Computed values

B3LYP-D4/C-PCM predicts that the fourth intermediate in the aqueous cleavage of the Ge-O bond of Ge(OGeH3)2(OH)-OGeH3 (a cluster model of GeO2) by acid hydrolysis with H3O⁺ (3 further explicit waters, etchant at 1 mol/L, associative path; at this point: adduct) has a d(Ge–O) for the bond to the leaving group of 2.205 Å.
B3LYP-D4/C-PCM predicts that the third transition state in the aqueous cleavage of the Ge-O bond of Ge(OH)F2-OSiH3 (a cluster model of SiGe's oxide) by HCl (3 further explicit waters, etchant at 1 mol/L, its parts already together, associative path; at this point: 2 H transfers) has a d(Ge–O) for the bond to the leaving group of 1.942 Å and an imaginary frequency magnitude of 517 cm⁻¹.
B3LYP-D4/C-PCM gives the first transition state in the aqueous cleavage of the Ge-O bond of Ge(OGeH3)2(OH)-OGeH3 (a cluster model of GeO2) by OH⁻ (3 further explicit waters, etchant at 1 mol/L, associative path; at this point: Ge-O forms and 2 H transfers) a d(Ge–O) for the bond to the leaving group of 1.781 Å, an imaginary frequency magnitude of 61 cm⁻¹, a d(Ge–O) of the forming bond of 2.308 Å and an entering group–reaction centre–leaving group angle of 83 deg.
B3LYP-D4/C-PCM predicts that the second transition state in the aqueous cleavage of the Ge-O bond of Ge(OH)F2-OSiH3 (a cluster model of SiGe's oxide) by water (3 further explicit waters, in pure water, associative path; at this point: Ge-O forms) has a d(Ge–O) for the bond to the leaving group of 1.778 Å, an imaginary frequency magnitude of 86 cm⁻¹, a d(Ge–O) of the forming bond of 2.931 Å and an entering group–reaction centre–leaving group angle of 174 deg.
B3LYP-D4/C-PCM gives the first transition state in the aqueous cleavage of the Ge-O bond of Ge(OH)F2-OSiH3 (a cluster model of SiGe's oxide) by OH⁻ (3 further explicit waters, etchant at 1 mol/L, associative path; at this point: Ge-O forms) a d(Ge–O) for the bond to the leaving group of 1.766 Å, an imaginary frequency magnitude of 43 cm⁻¹, a d(Ge–O) of the forming bond of 2.688 Å and an entering group–reaction centre–leaving group angle of 79 deg.
B3LYP-D4/C-PCM predicts that the second transition state in the aqueous cleavage of the Ge-O bond of GeF3-OSiH3 (a cluster model of SiGe's oxide) by acid hydrolysis with H3O⁺ (3 further explicit waters, etchant at 1 mol/L, associative path; at this point: Ge-O forms) has a d(Ge–O) for the bond to the leaving group of 1.761 Å, an imaginary frequency magnitude of 45 cm⁻¹, a d(Ge–O) of the forming bond of 3.162 Å and an entering group–reaction centre–leaving group angle of 71 deg.
B3LYP-D4/C-PCM predicts that the intermediate in the aqueous cleavage of the Ge-O bond of Ge(GeH3)(OH)2-OGeH3 (a cluster model of germanium's native oxide) by F⁻ (3 further explicit waters, etchant at 1 mol/L, associative path; at this point: adduct) has a d(Ge–O) for the bond to the leaving group of 1.907 Å, a new Ge–F bond length of 1.979 Å and an angle between the newly formed bond and the leaving-group bond of 175 deg.